Q: What does PET-OMat-S (machine-learned potential) give for ordered In₀.₈Al₀.₂P (space group R3m)?
A: The G_H is 33.44 GPa, the polycrystalline Young's modulus (Hill) is 85.05 GPa, the C11 is 112.4 GPa, the C12 is 40.08 GPa, the C13 is 32.34 GPa and the C33 is 125.0 GPa.

Q: What does Tersoff (force field) give for wurtzite SiC?
A: The G_H is 183.0 GPa, the polycrystalline Young's modulus (Hill) is 431.7 GPa, the mixing enthalpy (reference states: Si and C, both in space group P63/mmc) is -338.4 meV atom⁻¹, the ν (Hill average) is 0.179, the aggregate compressional wave velocity V_P is 12.07 km/s and the speed of sound (shear waves, polycrystal) is 7.545 km/s.
Measurements on SiC (phase not stated) find a shear modulus of 165 GPa, a Young's modulus of 470 GPa (whisker), a Poisson's ratio of 0.14 (ceramic grade SiC-3), a longitudinal speed of sound of 12021 m/s (ceramic, direct sintered, density 3.147 g/cm3, ultrasonic) and a transverse speed of sound of 7.6 km/s (macroscopically isotropic).

Task: estimate the PET-MAD-S 1.6 (machine-learned potential) result for indium gallium telluride (InGaTe₅) (space group I4̄).
Answer: G_H 14.30 GPa, polycrystalline Young's modulus (Hill) 33.71 GPa, ω_max(Γ) of the simulation cell 212.4 1/cm, alloy formation enthalpy from the I4/m parent compounds Ga₂Te₅ and In₂Te₅ 3.889 meV atom⁻¹, ν (Hill average) 0.178 and aggregate compressional wave velocity V_P 2.533 km/s

Task: estimate the DFT-PBEsol result for Na₃LiAgCl₃Br₂ (space group Imm2).
Answer: G_H 13.48 GPa, polycrystalline Young's modulus (Hill) 35.06 GPa, ω_max(Γ) of the simulation cell 243.8 1/cm, alloy formation enthalpy from the Immm parent compounds Na₄AgCl₃Br₂ and Li₄AgCl₃Br₂ 8.731 meV atom⁻¹, ν (Hill average) 0.300 and aggregate compressional wave velocity V_P 3.720 km/s

Q: What does SevenNet-l3i5 (machine-learned potential) give for TaVH (space group Cm)?
A: The G_H is 53.33 GPa and the polycrystalline Young's modulus (Hill) is 145.2 GPa.

Q: What does DFT-PBEsol give for intermetallic Th₃Sc (space group Pm3̄m)?
A: The G_H is 33.58 GPa, the polycrystalline Young's modulus (Hill) is 84.44 GPa, the ω_max(Γ) of the simulation cell is 152.2 1/cm, the ν (Hill average) is 0.257, the aggregate compressional wave velocity V_P is 3.115 km/s and the speed of sound (shear waves, polycrystal) is 1.780 km/s.

Q: What does DFT-PBEsol give for perovskite MgGeO3 (space group Pnma)?
A: The G_H is 114.8 GPa, the polycrystalline Young's modulus (Hill) is 288.1 GPa, the ν (Hill average) is 0.255, the aggregate compressional wave velocity V_P is 8.212 km/s and the speed of sound (shear waves, polycrystal) is 4.712 km/s.
In experiments on MgGeO3 (ilmenite structure, R-3), the longitudinal speed of sound is 7.97 km/s (polycrystal) and the transverse speed of sound is 4.21 km/s (polycrystal).

Q: What does SevenNet-0 (machine-learned potential) give for Be6P2BiAs (space group Fmm2)?
A: The G_H is 25.04 GPa, the polycrystalline Young's modulus (Hill) is 68.21 GPa, the ω_max(Γ) of the simulation cell is 581.3 1/cm, the ν (Hill average) is 0.362, the aggregate compressional wave velocity V_P is 5.123 km/s and the speed of sound (shear waves, polycrystal) is 2.382 km/s.

Task: estimate the DFT-PBE result for potassium sodium aluminum arsenide (K₂NaAlAs₂) (space group Ibam).
Answer: G_H 14.42 GPa, polycrystalline Young's modulus (Hill) 35.42 GPa, ν (Hill average) 0.228, aggregate compressional wave velocity V_P 3.857 km/s, speed of sound (shear waves, polycrystal) 2.289 km/s and θ_D from elastic constants 248.6 K

Q: What does PET-OMat-S (machine-learned potential) give for hafnium zirconium nitride (HfZr₅N₆) (space group C2/m)?
A: The G_H is 129.6 GPa, the polycrystalline Young's modulus (Hill) is 329.1 GPa, the ν (Hill average) is 0.270, the aggregate compressional wave velocity V_P is 7.059 km/s, the speed of sound (shear waves, polycrystal) is 3.964 km/s and the θ_D from elastic constants is 572.7 K.

Task: estimate the MACE-MPA-0 (machine-learned potential) result for Ba2HfTaO6 (space group P4/mmm).
Answer: G_H 79.93 GPa, polycrystalline Young's modulus (Hill) 204.8 GPa, C11 292.0 GPa, C12 88.76 GPa, C13 90.58 GPa and C33 278.3 GPa

Task: estimate the SevenNet-0 (machine-learned potential) result for Pb₄SnS₂Se₃ (space group R3̄m).
Answer: G_H 20.15 GPa, polycrystalline Young's modulus (Hill) 52.71 GPa, C11 72.06 GPa, C12 27.98 GPa, C13 37.95 GPa and C33 59.71 GPa